{"formula": "the transition state of the gas-phase reaction Hf(CH3)2Cp2 + cyclo[OSiH2OSiH2OSiH2] → Hf(OSiH2OSiH2OSiH2CH3)(CH3)Cp2", "case": "singlet path; second reactant: a molecular model of a siloxane ring of three Si; surface modeled: silica", "xc": "ωB97X-D3(BJ)", "d(Si–C) of the forming bond [Å]": 2.28, "Mayer bond order (MBO) of the Si–C bond being formed": 0.51}
{"formula": "complex formation step C2H3N3 + [Ru(H2O)6]³⁺ ⇌ [Ru(C2H3N3)(H2O)5]³⁺ + H2O in aqueous medium", "case": "ligand, in any protonation state: 1,2,4-triazole", "xc": "r²SCAN-D4/SMD//B3LYP-D4 with no outer waters", "remark": "the same calculation in ωB97M-V/SMD missed its lab check; the method's mean absolute error on like measurements is 8.8 log units", "log K for binding at 25 °C": 10.3}
{"formula": "methylated a-SiO2 (SiOCH model) with 2.8 Si-CH3 and 1.4 OH per nm²", "case": "H2 adsorbed on a full inhibitor layer of CF3COOH (bound by CF3COOH + OH* → C2O2F3* + H2O; 0.7 per nm²), 1.45 nm² cell", "xc": "rev-vdW-DF2//r²SCAN+rVV10", "remark": "r2SCAN+rVV10 missed its lab check on layers' densities and losses; one patch of a glass that a learned potential made; the slab may have a lower form", "non-dissociative adsorption energy (negative if bound) [eV]": -0.10}
{"formula": "formation of neutral [Zn(OH)2(H2O)3] plus H2O and H⁺ from the [Zn(OH)(H2O)5]⁺ cation in water", "xc": "ωB97M-V/C-PCM//B3LYP-D4 with no outer waters and a literature proton hydration energy", "remark": "the same calculation in ωB97M-V/SMD missed its lab check", "acid dissociation constant (pKa) at 25 °C": 7.4}
{"formula": "BeO (wurtzite), Zn content 50% of cation sites", "case": "stress-free, one quasi-random Be24Zn24O48 cell", "xc": "HSE06", "remark": "not checked against measurements", "cell parameter a [Å]": 2.980, "unit-cell parameter c [Å]": 4.762}
{"formula": "one Pb atom on free-standing pristine monolayer GaSe", "xc": "HSE06+rVV10 on r²SCAN+rVV10 geometries", "remark": "the same calculation in r2SCAN+rVV10 missed its lab check", "binding energy at the global-minimum site with respect to the free atom, positive if bound [eV]": 0.80}
{"formula": "the aqueous equilibrium [In(H2O)6]³⁺ + C2H3O3⁻ ⇌ [In(C2H3O3)(H2O)4]²⁺ + 2 H2O", "case": "ligand, in any protonation state: glycolate", "xc": "r²SCAN-D4/SMD//B3LYP-D4 with 12 explicit outer waters", "remark": "the same calculation in ωB97M-V/SMD missed its lab check; the method's mean absolute error on like measurements is 1.9 log units", "log K for binding at 25 °C": 4.7}
{"formula": "amorphous HfO2 with 6.7 OH per 100 Å² of surface", "case": "reaction O-H* + HfCp(NMe2)3 → O-Hf(C5H5)(NMe2)2* + HNMe2 (HfCp(NMe2)3 = (cyclopentadienyl)tris(dimethylamido)hafnium) at a full inhibitor layer of ethanol (bound by EtOH + OH* → C2H5O* + H2O; 5.9 per nm²), less one molecule per cell,, 1.19 nm² cell, gas at 10 Pa", "xc": "transition-state theory on optB88-vdW//r²SCAN+rVV10", "remark": "not checked against measurements; one patch of a glass that a learned potential made; with estimated vibrations", "Arrhenius activation energy for reaction from the adsorbed state (250 °C) [eV]": 2.22, "log10 of the rate constant from the adsorbed state in s⁻¹ at 250 °C": -13.3, "log10 of the reactive sticking probability at 250 °C": -24.2}